We ran HSE06 on r2SCAN+rVV10 geometries on an NbOI2-type monolayer of NbOBr2 (at +2% strain along the halogen-bridged axis with the other axis held, relaxed from a polar start) (remark: not checked against measurements) and found that its in-plane 2D polarization is 123 pC/m and its effective charge of a metal atom over its polar displacement is 9.6 e.
When an SnS-type monolayer of PbGeSe2 (Ge and Se above, Pb and Se below) (relaxed from a polar start) is calculated with HSE06 on r2SCAN+rVV10 geometries (remark: not checked against measurements; another form is lower than the polar one), the in-plane 2D polarization is 300 pC/m, the electrostatic potential step (vacuum above minus below) is -1.112 V and the effective charge of a metal atom over its polar displacement is 4.5 e.
When an SnS-type monolayer of SiGeS2 (Si and S above, Ge and S below) (relaxed from a polar start) is calculated with HSE06 on r2SCAN+rVV10 geometries (remark: not checked against measurements; another form is lower than the polar one), the in-plane 2D polarization is 603 pC/m, the electrostatic potential step (vacuum above minus below) is -0.713 V and the effective charge of a metal atom over its polar displacement is 3.9 e.